[HSE] V_O near the a-HfO2/a-Al2O3 interface, within a-HfO2, 5.2 Å beyond interface 2, first shell of 4 Hf (remark: one site in one model; a lower structure may be missing; this method missed its lab check): +2/0 CTL referenced to the VBM of amorphous HfO2 = 3.84 eV, (+2/0) charge transition level below the CBM of amorphous HfO2 = 1.71 eV, +2/0 CTL referenced to the VBM of amorphous Al2O3 = 3.58 eV, (+2/0) charge transition level below the CBM of amorphous Al2O3 = 1.86 eV
[r2SCAN+rVV10] SiO2(101) surface (α-cristobalite) bearing 4.9 OH/nm² as single silanols, reaction O-MoCl4* + H2O → O-MoCl3(OH)* + HCl (co-reactant's ligand exchange; following O-H* + MoCl5 → O-MoCl4* + HCl; the grafted Mo is bonded to one O of the surface), 1.63 nm² supercell (remark: not checked against measurements): energy of adsorption before reaction, with negative values for bound states = -1.14 eV, E(separated products) − E(separated reactants) = 0.16 eV, energy of the separated products relative to the separated reactants, at the best site found = -0.02 eV, reaction energy excluding product desorption (separated reactants to adsorbed products) = -0.32 eV, product desorption energy = 0.48 eV
[ωB97M-V/C-PCM//B3LYP-D4] F⁻ attack on a GeCl2(OH)-OGeH3 cluster representing GeO2 with Ge–O bond rupture in aqueous medium, associative pathway, 3 additional explicit waters, etchant concentration 1 mol/L (remark: this method missed its lab check): ΔG(separated reactants → adduct IM3) at 25 °C = -23.7 kJ mol⁻¹, ΔG(TS4) vs. separated reactants (Ge–O cleavage, 25 °C) = 0.5 kJ mol⁻¹, Gibbs free energy of the product complex relative to the separated reactants at 25 °C = -17.4 kJ mol⁻¹
[r2SCAN+rVV10] NO on an otherwise clean Ir(111) surface, intact molecule, surface coverage 0.98 nm^-2: total Bader charge summed over the adsorbate atoms, net of nuclear charge = -0.55 e, change in work function on adsorption (ΔΦ) = 0.17 eV, modulus of the adsorbate's Hirshfeld-projected spin magnetic moment = 0.00 μ_B
[rev-vdW-DF2] α-Al2O3(0001) (hydroxylated, bridging OH: 15.3 nm⁻²), band of the O-H stretch of OH bonded to two Al (the higher in wavenumber of 2 such; one mode per cell) at the reacting site before the step O-H* + SiH3(NSi2H6) → O-SiH3* + disilazane, 1.4 nm² surface cell (remark: such values missed their lab check in r2SCAN+rVV10): ω_harm = 3732 1/cm
[r2SCAN + harmonic transition-state theory] an O vacancy near the interface of Al2O3 on Ga-terminated GaAs(001), 0.1 Å into the amorphous Al2O3 from interface 1, the upper cation-terminated (001) face of GaAs against Al2O3, total charge +1, reaction: H in the O vacancy → the vacancy + H on a nearby anion (remark: one path at one site in one model; only H's modes are counted; no tunnelling; not checked against measurements): ratio of forward rate constants for H and D, k_f(H)/k_f(D), at 125 °C = 1.7, ratio of forward rate constants for H and D, k_f(H)/k_f(D), at 400 °C = 1.5
[r2SCAN+rVV10 with HSE06 band edges] wurtzite CdSe (space group P6_3mc), germanium atom occupying a selenium lattice site (remark: a further charge may be stable): lowest stable charge state = -1 e
[HSE06 (partly with r2SCAN force constants) + T-matrix] 4H-SiC (space group P63mc), Ge on Si's site, 4H polytype, hexagonal (h) Si site, neutral (remark: not checked against measurements): ν_res for phonon scattering = 6.2 THz
[r2SCAN+rVV10] C2H6 adsorbed on amorphous Si3N4 with 4.3 NH2 and 4.3 NH per nm², coverage 0.86 per nm², intact (remark: one small patch, and a learned potential made the glass; the surface is metastable, as it has a lower form): total Bader charge summed over the adsorbate atoms, net of nuclear charge = -0.01 e, adsorption-induced change in vacuum level, ΔE_vac = 0.06 eV
[r²SCAN] N_O in amorphous Ga-Zn oxide (Ga:Zn = 1:1), charge state 0, bonded neighbors of N: Ga (1.88 Å), Ga (1.90 Å), Zn (1.96 Å) (remark: a learned potential made the glass): Bader charge q_Bader of that N = -1.15 e
[GGA-PBEsol] a 3-atom Sb cluster on monolayer h-BN, unreacted with the surface (remark: the same calculation in r2SCAN+rVV10 missed its lab check): energy of the heaped or upright form less the flat-lying form = 0.06 eV
[ωB97M-V//ωB97X-D3(BJ)] gas-phase ion-pair formation e⁻ + ScCl2(NEtMe) → ScCl2⁻ + NEtMe⁺ (rearranged) + e⁻ (remark: not checked against measurements): 0 K thermochemical threshold energy = 7.40 eV
[r²SCAN] MoSi2 (space group I4/mmm), free-standing (001) nanofilm (thickness 1.17 nm), 9-atomic-layer slab, both surfaces Si-terminated, unrelaxed spacing of 1.29 Å to the subsurface Mo layer, T = 300 K, transport along [110] (remark: not checked against measurements): width-normalised Sharvin conductance G_Sh/W = 3.45 G₀/nm, Sharvin conductance per unit area = 0.228 ×10¹⁵ S/m², ratio of ballistic conductance per cross-sectional area to that of the bulk = 2.03, (σ/τ)/(σ/τ)_bulk at equal constant τ = 1.86
[r2SCAN+rVV10//rev-vdW-DF2] CH3CCH adsorbed on Mo(110) (remark: the same calculation in rev-vdW-DF2 missed its lab check on binding energies): adsorption free energy in the harmonic approximation at 200 °C and 10 Pa = -3.05 eV, adsorption free energy in the harmonic approximation at 300 °C and 10 Pa = -2.78 eV, adsorption free energy in the harmonic approximation at 400 °C and 10 Pa = -2.51 eV
[harmonic transition-state theory on rev-vdW-DF2] surface step WOF4* + Si* → WOF3* + SiF* on the (110) face of tungsten (remark: this method missed its lab check on barriers): log10 of the forward rate constant in s⁻¹ at 200 °C, per site at unit coverages = 8.6, log10 of the forward rate constant in s⁻¹ at 300 °C, per site at unit coverages = 9.4, log10 of the forward rate constant in s⁻¹ at 400 °C, per site at unit coverages = 9.9, log10 k_b (s⁻¹ per site, unit coverages) at 300 °C = -0.2
[r2SCAN-D4//ωB97X-D3(BJ)] gas-phase dissociative electron attachment e⁻ + Si(OMe)3(OtBu) → Si(OMe)3 + OtBu⁻ (remark: not checked against measurements): 0 K thermochemical threshold energy = 3.36 eV